Calculated properties

formula & symmetry & experimental value & functional & shear modulus μ [GPa] & Young's modulus [GPa] & Poisson ratio & D$_{calc}$ [g/cm3] & bulk modulus −V(∂P/∂V) [GPa] & universal anisotropic index \\
\hline
LaCuSe2 & P21/c & density = 6.65 g/cm³ (monoclinic, X-ray) & r2SCAN+rVV10 & 26.5 & 70.6 & 0.33 & 6.37 & 66.4 & 0.97 \\